Simulation summary

crystal, symmetry, case, method, remark, surface formation energy [J m-2]
CaPt2AlSi, P4/nmm, "(100) surface, 4.1 Å film", N12, doubtful: it includes the strain energy of another functional's geometry, 1.26
LaGaAl3, I4mm, "(100) slab, slab thickness = 4.3 Å", LDA, doubtful: it includes the strain energy of another functional's geometry, 1.19